Simulation summary

1. Ba3Al3SiGe2 (space group R32), (10-10) surface, 8.7 Å film: r2SCAN+D3(BJ) (remark: doubtful: it includes the strain energy of another functional's geometry) E_surf 0.92 J m⁻²
2. 2H-metallic silver(0001) slab, thickness t = 14.1 Å: RPBE (remark: doubtful: it includes the strain energy of another functional's geometry) E_surf 0.57 J m⁻²; vs experimental value: Ag (Fm-3m): mean surface energy 1.14 J/m² (crystal-vapour)
3. Rb4PtPdC4(11-20) slab (space group No. 164), thickness t = 10.7 Å: MACE-MPA-0 (machine-learned potential) E_surf 0.31 J m⁻²
4. tantalum monoboride(001) slab (space group No. 225), thickness t = 18.4 Å: PET-OMat-S (machine-learned potential) E_surf 2.06 J m⁻²
5. PdNiGe2(100) slab (space group No. 31), thickness t = 3.5 Å: SevenNet-l3i5 (machine-learned potential) E_surf 0.71 J m⁻²
6. B1 yttrium(III) nitride(001) slab, thickness t = 12.3 Å: DFT-PBEsol (remark: doubtful: it includes the strain energy of another functional's geometry) E_surf 1.15 J m⁻²
7. CoNi2Al3 (space group P4/mmm), (110) surface, 6.0 Å film: DFT (LDA) (remark: doubtful: it includes the strain energy of another functional's geometry) E_surf 2.19 J m⁻²
8. B2NP(11-20) slab (space group No. 160), thickness t = 8.7 Å: DFT-PBE E_surf 0.39 J m⁻²
9. Na6ZnSn2 (space group C2/m), (010) surface, 5.4 Å film: PET-OMAD-S (machine-learned potential) E_surf 0.30 J m⁻²
10. HfSiO4 (space group F-43m), (110) surface, 11.7 Å film: DFT (r2SCAN) (remark: doubtful: it includes the strain energy of another functional's geometry) E_surf 1.66 J m⁻²
11. CrSi2-type tantalum digermanide(0001) slab, thickness t = 11.2 Å: MS2 (remark: doubtful: it includes the strain energy of another functional's geometry) E_surf 2.13 J m⁻²
12. baddeleyite-type hafnium(IV) oxide(001) slab, thickness t = 10.5 Å: DFT-PBE E_surf 1.37 J m⁻²